Calculated properties

crystal; symmetry; system; method; result
LaCrTeO6; P-31c; +1.5% uniaxial strain along [11-20]; DFT-r2SCAN; "maximum spin magnetic moment on a single atom 2.830 μB; energy difference ΔE with respect to the unstrained lattice 1.500 meV per atom; uniaxial stress (tension positive) 2.532 GPa"
Sn3GeSSe7; -; sheet, +2% biaxial strain in its plane; PBE+D3(BJ); harmonic average of the effective mass of holes over crystal directions 0.351 m₀
Ti2YScO6; P3m1, trigonal; -; DFT-PBE; magnetic moment per atom 0.20 μ_B/atom
Ga3AlSb4; R3m; -1% uniaxial strain along [0001]; PET-OMat-S (machine-learned potential); "energy difference ΔE with respect to the unstrained lattice 0.847 meV per atom; uniaxial stress (tension positive) -0.891 GPa"